{"compound": "6H-perovskite Ba3ZnIr2O9", "method": "r2SCAN", "electron occupation of the 2p subshell per oxygen atom": 5.1, "occupied O 2p band centre relative to the VBM [eV]": -3.57}
{"compound": "monoclinic F7 La1 Mn1", "space_group": "#14", "method": "r2SCAN+U shifted to the HSE06 gap", "direct optical absorption onset E_onset at 1 μm⁻¹ [eV]": 5.46, "calculated absorption threshold measured from the band-gap energy [eV]": 0.07, "direct optical absorption onset E_onset at 10 μm⁻¹ [eV]": 5.96, "α at 589 nm (direct transitions only) [per μm]": 0.00, "theoretical maximum power conversion efficiency of a 0.5 μm thick solar cell from direct absorption [%]": 0.0}
{"compound": "Y5Ag4Au", "space_group": "P4/mmm", "method": "r2SCAN", "ρλ product along the least favorable axis [×10⁻¹⁶ Ω m²]": 16.0}
{"compound": "tetragonal Ca1 Ge2 Pd4", "space_group": "#136", "method": "r2SCAN", "elastic modulus c11 [GPa]": 158, "elastic modulus c12 [GPa]": 107, "elastic modulus c13 [GPa]": 115, "elastic modulus c33 [GPa]": 180, "elastic modulus c44 [GPa]": 53.0, "elastic modulus c66 [GPa]": 47.1}
{"compound": "Sr3CaMn2O5S2", "space_group": "I-4m2", "method": "r2SCAN shifted to the HSE06 gap", "direct optical absorption onset E_onset at 1 μm⁻¹ [eV]": 3.43, "calculated absorption threshold measured from the band-gap energy [eV]": 0.56, "direct optical absorption onset E_onset at 10 μm⁻¹ [eV]": 4.62, "α at 589 nm (direct transitions only) [per μm]": 0.00, "theoretical maximum power conversion efficiency of a 0.5 μm thick solar cell from direct absorption [%]": 1.7}
{"compound": "orthorhombic caesium chromium triiodide (CsCrI3)", "space_group": "#60", "method": "r2SCAN+U+rVV10", "magnitude of the spin contribution to the chromium magnetic moment in the presence of SOC [μ_B]": 3.73}
{"compound": "monoclinic Li1 O6 Sc1 Si2", "space_group": "#15", "method": "r2SCAN", "energy separation between the two highest valence bands [eV]": 0.00}
{"compound": "Zr2ON2", "space_group": "P1", "method": "r2SCAN", "effective mass of electrons [m₀]": 0.70}